The reaction C2H5O* + H2 → EtOH + H* at a full inhibitor layer of ethanol (bound by EtOH → C2H5O* + ½ H2; 5.7 per nm²) on bare Ru(0001) slab (A = 1.57 nm² per cell) was studied in RPBE//r2SCAN+rVV10 (remark: r2SCAN+rVV10 missed its lab check on layers' densities and losses), where its ΔE, separated reactants → adsorbed products equals -0.38 eV, its reaction energy from the separated reactants to the separated products equals -1.15 eV and its energy of desorption of the volatile product equals -0.77 eV.

Within optB88-vdW//rev-vdW-DF2, the surface reaction CH2OH_ads → HCHO_ads + H_ads on single-crystal Rh(111) (remark: not checked against measurements) is found to have a ΔrE for separately adsorbed species of -0.18 eV.

Within RPBE//rev-vdW-DF2, the reaction Mo(acac)* + O* → Mo* + CH3C(O)2CHC(CH3)O* on Mo(321) (acac: acetylacetonate) (remark: this method puts whole depositions too far uphill) is found to have a ΔrE for separately adsorbed species of 0.83 eV.

Within optB88-vdW//r2SCAN+rVV10, the reaction [C6H4N3]* + RuO4 → [C6H4N3]O2RuO2* at a full inhibitor layer of benzotriazole (bound by benzotriazole + OH* → C6H4N3* + H2O; 2.1 per nm²), less one molecule per cell, on a-SiO2 with a surface OH coverage of 4.1 per nm² (A = 1.45 nm² per cell) (remark: not checked against measurements; one patch of a glass that a learned potential made; the reference layer relaxed to a lower form; the slab has a lower form) is found to have a ΔE, separated reactants → adsorbed products of -0.69 eV.

transfer of C2H4 from adsorbed Ir(C2H4) to the Ir(211) surface, leaving an Ir adatom was studied in RPBE//rev-vdW-DF2 (remark: this method puts whole depositions too far uphill), where its ΔrE for separately adsorbed species equals 0.22 eV.

The reaction C2H5* → H* + C2H4(g) (β-hydride elimination; the group's β H atom goes to the Ge atom that bore the alkyl) at the two atoms of one dimer (Ge-C2H5 and Ge-H) on otherwise H-terminated Si(001)-(2×1) with a top layer of Ge (A = 2.36 nm² per surface cell) was studied in HSE06-D3(BJ)//r2SCAN+rVV10 (remark: not checked against measurements), where its energy change of reaction, final state = separated products equals 1.64 eV.

the dissociation of Si3H8* into SiH3SiH2SiH2* and H* on the Si-terminated (112) surface of tetragonal MoSi2 precovered with 16.9 Si/nm² (in-plane cell area 1.24 nm²) was studied in rev-vdW-DF2 (remark: not checked against measurements; the surface itself rearranges; the layer rearranges into a lower form than its reference; the layer has a lower arrangement that the search missed), where its ΔrE for separately adsorbed species equals -1.29 eV.

The reaction H* + H* → H2(g) (recombinative desorption) at the two atoms of one dimer (Si-H and Si-H) on H-covered Si(001)-2×1, calculated in a cell of four dimers (A = 1.18 nm² per surface cell) was studied in HSE06-D3(BJ)//r2SCAN+rVV10 with a CCSD(T) cluster correction (remark: not checked against measurements), where its energy change of reaction, final state = separated products equals 2.19 eV, its ΔEr to the adsorbed product state, prior to desorption equals 2.14 eV and its energy required to desorb the gaseous product equals 0.05 eV.